Computed values

We ran PET-OMAD-S+D3(BJ) (machine-learned potential) on YScAl2N4 in R-3m and found that its E<sub>form</sub> is -1.65 eV/atom.